{"compound": "La2Pt3PdSn2", "space_group": "P3m1, #156", "system": "V_La⁰ (8-fold site), 32-site supercell", "method": "DFT-PBEsol", "density of states within about 0.4 eV of the Fermi level [states/eV per atom]": 0.555}
{"compound": "D88 pentatitanium trisilicide", "method": "DFT (LDA)", "density of states within about 0.4 eV of the Fermi level [states/eV per atom]": 0.739}
{"compound": "Au2Ag3", "space_group": "Immm, #71", "method": "DFT (r2SCAN)", "volume [Å³ per atom]": 17.4}
{"compound": "YScSb2", "system": "film, in (001) orientation,, roughly 8 Å in thickness, a {110} face of the cubic parent, outermost antimony substituted with bismuth", "method": "PBEsol+SOC", "work function [eV]": 3.91}
{"compound": "Sr2P", "space_group": "R-3m, #166", "method": "DFT (r2SCAN)", "volume [Å³ per atom]": 42.9}
{"compound": "HfMoSb4", "space_group": "Cm, #8", "method": "PET-MAD-S 1.6 (machine-learned potential)", "volume [Å³ per atom]": 23.2}
{"compound": "PtNi2(010)", "space_group": "C2/m, #12", "system": "3.7 Å thick layer", "method": "PBEsol+DMFT", "largest lasting moment of a d shell in the paramagnet [μB]": 0.866, "largest instantaneous moment of a d shell [μB]": 1.061, "mass enhancement of the quasiparticles": 3.939}
{"compound": "Pt7Cu", "space_group": "Fm-3m, #225", "system": "Sb_Pt (next to 2 Cu and 10 Pt), substituted fraction x = 1/28", "method": "PET-OMat-S (machine-learned potential)", "substitution energy [eV]": -0.44}
{"compound": "MgCd5S4Te2", "space_group": "P3m1", "system": "Se substituting for Te (next to 4 Cd), 1 in 8", "method": "TPSSh", "calculated widest gap near the Fermi level [eV]": 0.921, "calculated gap between filled and empty levels [eV]": 0.921}
{"compound": "In3GaN4", "space_group": "P-4m2, #115", "system": "V_In⁰ (site 1 of 2), 32-atom supercell, elemental reference states", "method": "hybrid DFT (HSE06)", "remark": "doubtful: it includes the strain energy of another functional's geometry", "formation energy [eV]": 6.15}
{"compound": "Ca5PdAg4(101)", "space_group": "P4/mmm, #123", "system": "3.5 Å thick layer", "method": "optB88-vdW", "work function [eV]": 3.17}
{"compound": "Ca2Ag", "space_group": "P-62m, #189", "method": "DFT-PBEsol", "formation energy [eV per atom]": -0.22}